DFT results

compound; space group; case; functional; remark; result
BaSiP₂; C2/c, monoclinic; -; r²SCAN+rVV10; -; volume 24.5 Å³ per atom
PbSe₃; P2₁/m, monoclinic; -; r²SCAN+rVV10; -; net moment 0.00 μB per atom
Na₂SnBi; P4/mmm, tetragonal; -; r²SCAN+rVV10; -; bulk modulus 33 GPa
Yb₂Te₅O₁₃; P1̄, triclinic; (001) slab; r²SCAN+D4; -; surface energy 0.35 J/m²
Ba₈Ca₈Mo₇SeF₅₆; P1, triclinic; -; r²SCAN+U; -; energy of formation -3.57 eV per atom
Ca₃PbSe₄; Pmmm, orthorhombic; -; r²SCAN+rVV10; -; "elongation of the equilibrium shape 1.01; flatness of the equilibrium shape 1.03; share of the equilibrium shape on its main form of face 60 %; mean surface energy of the equilibrium shape 0.51 J/m²; formation energy of a 5 nm particle -1.780 eV per atom; sphericity of the equilibrium shape 0.82"
Mg₇CrMo₁₆O₃₂; I222, orthorhombic; -; r²SCAN+U; -; theoretical band gap 1.57 eV
Ag₂CdSnSe₃S; P1, triclinic; -; r²SCAN; -; volume 27.1 Å³ per atom
PmHO; R-3m; -; r²SCAN; -; "depth of the self-trapped hole's level 2.96 eV; hole self-trapping energy 0.333 eV"
Ca₆GaN₅; P6₃/mcm, hexagonal; H interstitial; a hydrogen-like model (on r²SCAN+rVV10's band mass); a hydrogen-like estimate; "defect's deepest level by DD-RSH-CAM, from the nearer band edge 0.03 eV; interstitial hydrogen's donor level below the conduction-band bottom, by DD-RSH-CAM 0.03 eV"
La3Zn2Ga9; Immm; -; r²SCAN; -; volume 20.2 Å³ per atom
Nb₂Ir₆B; Fm3̄m, cubic; (211) slab; r²SCAN; -; surface energy 2.48 J/m²
Ba6La2Fe4O15; Cc; -; r²SCAN; the magnetic order is undecided; "largest atomic moment 3.71 μB; magnetisation 0.27 T; lead of parallel spins over the best other order -77 meV per magnetic atom"
SrFe2O6; P-31m; -; r²SCAN+U; -; net moment 0.00 μB per atom
TaMn; Pm3̄m, cubic; double counting: fixed, kelvin: 600; r²SCAN+DMFT at 600 K with a fixed double counting, paramagnetic; -; "paramagnet's gap by DMFT 0.0 eV; mass enhancement by DMFT 1.11; electronic heat capacity coefficient γ by DMFT, per formula unit 1.2 mJ/(mol K²); paramagnet's largest lasting local moment along one axis by DMFT 0.00 μB"
HfNi2Si3; I4/mmm; (112) surface, no spin; r²SCAN; -; work function 4.38 eV
Zn3Al2S6; R3; -; r²SCAN; -; "density 3.23 g/cm³; energy above competing phases 25 meV/atom; cohesive energy 3.75 eV/atom"
Sc₃SnO; Cmcm, orthorhombic; -; r²SCAN+rVV10; -; "density 5.05 g/cm³; energy above competing phases 36 meV/atom; cohesive energy 5.48 eV/atom; states at Fermi level 0.60 per eV per atom"
SrSn₃Se₄; Pm, monoclinic; -; r²SCAN+rVV10; -; theoretical least direct gap 0.78 eV
Zr₄Cu₃; I4/mmm, tetragonal; (001) slab; r²SCAN; on (001), next to Cu and Zr; "barrier to splitting adsorbed H2O in r2SCAN 0.85 eV; barrier to splitting gaseous H2O in r2SCAN 0.44 eV; energy of H2O's fragments side by side in r2SCAN -1.25 eV; transition-state energy for splitting H2O in r2SCAN 0.439 eV"
CaBi4O8; P-1; -; r²SCAN; -; "density 7.50 g/cm³; energy above competing phases 115 meV/atom; cohesive energy 4.02 eV/atom"
BiSbTeSe₂; R3m, rhombohedral; -; r²SCAN+rVV10; -; "density 6.83 g/cm³; energy above competing phases -3 meV/atom; cohesive energy 2.97 eV/atom"
hexagonal perovskite Ba₃MgIr₂O₉; -; -; r²SCAN; the magnetic order is undecided; net moment 0.27 μB per atom
Tl₂Mg₃Cl₈; C2/m, monoclinic; (100) slab; r²SCAN+rVV10; -; surface energy 0.17 J/m²